{"formula": "Ni6Ga5", "sg": "C2/m", "xc": "DFT (r2SCAN)", "maximum ρλ over the transport axes [×10⁻¹⁶ Ω m²]": 19.8}
{"formula": "AsBi2Ca2Sc2", "sg": "#139", "xc": "r2SCAN+rVV10", "maximum ρλ over the transport axes [×10⁻¹⁶ Ω m²]": 184}